Crystal & Symmetry & Case & Method & Remark & Result \\
\hline
AlRuBi2O6 & R-3, #148 & - & vdW-DF-C09 & - & electronic DOS in a window of about ±0.2 eV centered on the Fermi energy 0.445 states/eV per atom; electron spin polarization in an energy window around E_F -80.76 %; largest local spin magnetic moment μ_spin 0.686 μB \\
MoHf2CN2 & P3m1, #156 & -1% biaxial strain parallel to (0001) & PET-OMat-S (machine-learned potential) & - & energy difference ΔE with respect to the unstrained lattice 3.166 meV per atom; ⟨σ_∥⟩ (tension positive) -4.344 GPa \\
MnPbCl2I2 & - & atomically thin sheet & PBEsol+U & - & net magnetic moment μ 0.8 Bohr magnetons per atom \\
Zn7S4Se3 & R3m & R3m order with 14% unlike pairs & PBE & - & volume 21 A^3/atom \\
Si5Ge3 & P-43m & -3% biaxial strain in the (110) plane & Tersoff (force field) & - & volume 20 A^3/atom \\
Ni6FeMn & Cmmm, #65 & - & PBEsol & - & ΔE_f -0.1 eV/atom \\
SnTiPb2O6 & Pmm2, #25 & +2% biaxial strain parallel to (100) & PBEsol & doubtful & hole effective mass (harmonic mean over directions) 0.630 m₀ \\
L10 FeNi & P4/mmm & - & PET-OMat-S (machine-learned potential) & - & relative energy E_rel vs. the CsCl-type polymorph -143.9 meV per atom \\
NbWO4 & Cmmm & -2.4% uniaxial strain along [100] & r2SCAN & - & energy difference ΔE with respect to the unstrained lattice 12.53 meV per atom; uniaxial tensile stress (negative in compression) -14.57 GPa \\
AlGa2In2As5 & R3m, #160 & applied [11-20]–[1-100] shear of +2.4% & PBEsol & - & energy difference ΔE with respect to the unstrained lattice 1.597 meV per atom; shear stress component 0.869 GPa \\
TiVSSe3 & Pm, #6 & - & PBE & - & electronic DOS in a window of about ±0.2 eV centered on the Fermi energy 0.500 states/eV per atom; electron spin polarization in an energy window around E_F 48.75 %; largest local spin magnetic moment μ_spin 0.986 μB \\
AsSbSeTe2 & Cm, #8 & - & PBEsol & - & average As-site bond length (6 nearest neighbors) 2.867 angstrom \\